Simulation summary

Compound  Symmetry  System  lab value  Method  Result
rhombohedral V₂TiTa₂C₅  #160  -  -  PBEsol  density 9.582 g/cm³; mean distance to the nearest neighbour 2.130 Å; lattice constant a 3.050 Å; lattice constant c 36.89 Å; mean distance from the V site to its 6 nearest neighbours 2.108 Å
TiAlCu3  R-3m  R-3m order with 37% unlike pairs  -  r²SCAN  density 6.683 g/cm³; mean distance to the nearest neighbour 2.466 Å; lattice constant a 4.226 Å; lattice constant c 25.59 Å
CH8N4O4Se  P-1  -  -  r²SCAN+D3(BJ)  density 2.257 g/cm³; mean distance to the nearest neighbour 1.218 Å; lattice constant a 6.223 Å; lattice constant b 7.295 Å; lattice constant c 7.822 Å; mean distance from the Se site to its 4 nearest neighbours 1.650 Å
tetragonal Ag₂CuSnS₄  #121  -  -  r²SCAN  density 4.953 g/cm³; mean distance to the nearest neighbour 2.361 Å; lattice constant a 5.434 Å; lattice constant c 11.95 Å; mean distance from the Cu site to its 4 nearest neighbours 2.285 Å
monoclinic Rh₄NiAgAl₆  #12  -  -  r²SCAN  density 7.606 g/cm³; mean distance to the nearest neighbour 2.570 Å; lattice constant a 8.543 Å; lattice constant b 5.910 Å; lattice constant c 6.892 Å; β of the conventional cell 111.8 °
tetragonal Mg₂BeZn₂Te₅  #119  -  -  HSE06  density 4.682 g/cm³; mean distance to the nearest neighbour 2.648 Å; lattice constant a 4.324 Å; lattice constant c 31.35 Å; mean distance from the Be site to its 4 nearest neighbours 2.522 Å
trigonal Ba₂NiPtS₆  #156  -  -  PBEsol  density 5.532 g/cm³; mean distance to the nearest neighbour 2.488 Å; lattice constant a 6.520 Å; lattice constant c 5.876 Å; mean distance from the S site to its 2 nearest neighbours 2.329 Å
rhombohedral titanium(IV) selenide (TiSe₂)  #160  -  TiSe2 (hexagonal, P-3m1): density = 5.26 g/cm³  r²SCAN+D3(BJ)  density 5.173 g/cm³; mean distance to the nearest neighbour 2.565 Å; lattice constant a 3.480 Å; lattice constant c 18.89 Å; mean distance from the Ti site to its 6 nearest neighbours 2.566 Å